compound & symmetry & system & method & remark & result \\
\hline
tetragonal Hf$_{4}$SnPbAs$_{6}$ & I$\bar{4}$2m & +1.6% isotropic strain within the (100) plane & OFR2 & doubtful & density of electronic states g(E) within roughly 0.4 eV on either side of the Fermi level 0.406 states/eV per atom \\
orthorhombic Hf$_{6}$Mo$_{2}$WPd$_{3}$ & Cmmm & - & hybrid DFT (HSE06) & - & density of electronic states g(E) within roughly 0.4 eV on either side of the Fermi level 0.523 states/eV per atom; mixing enthalpy with respect to P4/mmm Hf$_{2}$MoPd and P4/mmm Hf$_{2}$WPd 0.621 meV/atom \\
TaNb2C3 & P-6m2 & on the lattice of TaMo2C3 & AM05 & - & density of electronic states g(E) within roughly 0.4 eV on either side of the Fermi level 0.687 states/eV per atom \\
Pt3Cd & R-3m & - & MS-PBEl & - & density of electronic states g(E) within roughly 0.4 eV on either side of the Fermi level 0.796 states/eV per atom \\
monoclinic La$_{3}$YLu$_{2}$Se$_{3}$S$_{3}$ & Cm & - & DFT (r2SCAN) & - & density of electronic states g(E) within roughly 0.4 eV on either side of the Fermi level 0.431 states/eV per atom \\
orthorhombic Sr$_{4}$Au$_{6}$GaSi & Fmm2 & - & HSE12s+SOC & - & density of electronic states g(E) within roughly 0.4 eV on either side of the Fermi level 0.386 states/eV per atom \\
tetragonal Sc$_{6}$CuAuIn$_{4}$ & I4/mmm & +3% isotropic strain within the (001) plane & r²SCAN+D3(BJ)-ATM & - & density of electronic states g(E) within roughly 0.4 eV on either side of the Fermi level 0.690 states/eV per atom; E$_{strain}$ 6.330 meV/atom; mean in-plane stress (negative in compression) 1.708 GPa \\
orthorhombic MoW$_{2}$H$_{3}$ & Cmcm & - & DFT (r2SCAN) & - & density of electronic states g(E) within roughly 0.4 eV on either side of the Fermi level 0.383 states/eV per atom; highest phonon frequency at q = 0 for the cell used in the calculation 1064 cm^-1; mixing enthalpy with respect to P63/mmc WH and P63/mmc MoH -1.088 meV/atom \\
orthorhombic TiIr & Cmmm & - & hybrid DFT (HSE06) & - & density of electronic states g(E) within roughly 0.4 eV on either side of the Fermi level 0.367 states/eV per atom \\
tetragonal HfSi$_{5}$Mo$_{2}$Ru$_{4}$ & I4/mmm & - & hybrid DFT (HSE06) & - & density of electronic states g(E) within roughly 0.4 eV on either side of the Fermi level 0.393 states/eV per atom \\
NbIr3 & P63/mmc & - & hybrid DFT (HSE06) & - & density of electronic states g(E) within roughly 0.4 eV on either side of the Fermi level 0.288 states/eV per atom \\
orthorhombic Mg$_{3}$La$_{2}$Ag & Pmm2 & - & hybrid DFT (HSE06) & - & density of electronic states g(E) within roughly 0.4 eV on either side of the Fermi level 0.674 states/eV per atom \\